1. C1 N2 Re7 (P-3m1): DFT (r2SCAN) V/N 11.8 Å3/atom